DFT results

| formula | symmetry | case | theory | distance between beryllium and its closest atom in the bulk, charge +2 [angstrom] | q_Löwdin(Be), bulk, defect charge +2 [e] |
|---|---|---|---|---|---|
| GaAs | F-43m | beryllium interstitial at the Ga-core 90-degree Shockley partial, Burgers vector 1/6⟨112⟩, line along ⟨110⟩, glide plane (111), core structure: glide set, with the double-period reconstruction, one defect per 16.0 Å of line | r2SCAN meta-GGA | 2.41 | 1.48 |